DFT results

tetragonal CaLa3Zn4 (P4/mmm) was studied in r2SCAN, where its states at the Fermi level equals 0.68 per eV per atom.
Within r2SCAN, rhombohedral K3Tl3ZrO8 (R-3m) is found to have an energy above hull of 60 meV/atom, a cohesive energy of 4.11 eV/atom, a density of 6.37 g/cm³ and a formation energy with spin-orbit coupling of -1.614 eV/atom.
Within r2SCAN, cubic Ca6Mg2Rh (Fm-3m) is found to have a states at the Fermi level of 0.72 per eV per atom.
Within r2SCAN+rVV10, BiAlSCl4 (I-4) is found to have an electrons per atom (filled shells, Cl 3p) of 5.5 and a band centre from the valence band top (filled shells, Cl 3p) of -1.94 eV.
Within r2SCAN+rVV10 shifted to the HSE06 gap, C17H13AgClN3O4S (P-1) is found to have a refractive index at long wavelengths of 1.86, an electronic permittivity of 3.47, a refractive index at 589 nm of 1.93, a birefringence at long wavelengths of 0.310, a birefringence at 589 nm of 0.358 and a Abbe number of 15.
Within r2SCAN, tetragonal TiNb2Sn (P42/mmc) is found to have a quadrupole coupling size (Nb) of 40.4 MHz, a highest NQR line (Nb) of 6.69 MHz, a field gradient Vzz (Sn) of -1.32 ×10²¹ V/m² and a field gradient's asymmetry (Sn) of 0.65.
Within r2SCAN+rVV10, orthorhombic CsHgSbTe3 (Cmc21) is found to have a mean Bader basin volume (Cs) of 38.8 Å³, a mean Bader basin volume (Hg) of 26.4 Å³, a mean Bader basin volume (Sb) of 25.2 Å³ and a mean Bader basin volume (Te) of 43.0 Å³.
Within r2SCAN, cubic Mn2VGa (Fm-3m) is found to have an elastic constant (C11) of 146 GPa, an elastic constant (C12) of 82.4 GPa and an elastic constant (C44) of 110 GPa.
TiTa3C2As2 (P3m1) was studied in r2SCAN, where its shear modulus equals 142 GPa, its Young's modulus equals 350 GPa, its Poisson ratio equals 0.23, its density equals 11.4 g/cm³, its hydrostatic bulk modulus equals 219 GPa and its universal anisotropy index equals 0.25.
orthorhombic Na3Sr(O2)4 (Fmmm) was studied in r2SCAN, where its unscreened plasma energy of free electrons equals 1.64 eV, its least unscreened plasma energy over polarisations equals 1.04 eV, its lowest plasmon equals 1.60 eV, its width of clear window above plasmon equals 3.25 eV, its sunlight absorbed by an opaque piece equals 63 % and its daylight through a 10 nm film equals 100 %.
Within r2SCAN+rVV10 shifted to the HSE06 gap, triclinic C22H12S2 (P1) is found to have a refractive index at long wavelengths of 2.18, an electronic permittivity of 4.75, a refractive index at 589 nm of 2.40, a birefringence at long wavelengths of 0.956, a birefringence at 589 nm of 1.126 and an onset of direct absorption at 1 per μm of 1.95 eV.
Cs2CeI2Br4 (I4/mmm) was studied in HSE06, where its computed band gap equals 2.1 eV.
Within r2SCAN+U, cubic perovskite PbVO3 is found to have a mean Bader basin volume (Pb) of 17.8 Å³, a mean Bader basin volume (V) of 6.8 Å³ and a mean Bader basin volume (O) of 11.2 Å³.
orthorhombic Hf7B6C3 (Cmmm) was studied in r2SCAN, where its reflectance (450 nm) equals 45 %, its reflectance (550 nm) equals 47 %, its reflectance (633 nm) equals 49 % and its reflectance (650 nm) equals 48 %.
Within r2SCAN+rVV10, tetragonal RbLi2VSe4 (I-42m) is found to have a nearest neighbours (V–Se) of 2.28 Å, a nearest neighbours (Li–Se) of 2.67 Å and a nearest neighbours (Rb–Se) of 3.34 Å.
Within r2SCAN+U, tetragonal Fr3MnF6 (I4/mmm) is found to have an electron density of states mass of 5.5 m_e, an effective density of conduction states at 300 K of 3.3e+20 per cm³, a distance to the next conduction band of its spin of 2.27 eV, a distance to the conduction bottom of the other spin of 2.02 eV, a hole mass of 2.4 m_e and a hole density of states mass of 5.2 m_e.
Within r2SCAN, monoclinic Ag3AlS3 (P21/c) is found to have a computed least direct gap of 1.21 eV.
tetragonal CaMg6VO8 (P4/mmm) was studied in r2SCAN+U shifted to the HSE06 gap, where its refractive index at 589 nm (across c) equals 1.86 and its refractive index at 589 nm (along c) equals 1.80.
Pt3B (Imm2) was studied in r2SCAN, where its volume equals 13 Å³ per atom.
triclinic C7H11N3O3 (P-1) was studied in r2SCAN, where its r2SCAN gap without the coupling equals 2.13 eV.
Within r2SCAN+rVV10, monoclinic C10H18N2O6 (P21) is found to have a computed least direct gap of 3.08 eV.
Rb2GdIrO6 (Fm-3m) was studied in r2SCAN, where its nearest neighbours (Ir–O) equals 1.90 Å, its nearest neighbours (Gd–O) equals 2.29 Å and its nearest neighbours (Rb–O) equals 2.97 Å.
monoclinic Pd5Bi (C2/m) was studied in r2SCAN, where its electrons per atom (filled shells, Pd 4d) equals 9.4, its band centre from the Fermi level (filled shells, Pd 4d) equals -2.50 eV, its electrons per atom (filled shells, Bi 6s) equals 1.7, its band centre from the Fermi level (filled shells, Bi 6s) equals -11.41 eV, its electrons per atom (filled shells, Bi 6p) equals 2.9 and its band centre from the Fermi level (filled shells, Bi 6p) equals -4.53 eV.
cubic Cs2KCrF6 (Fm-3m) was studied in r2SCAN + spin-orbit coupling, where its orbital moments (spins along a, Cr) equals -0.025 μB.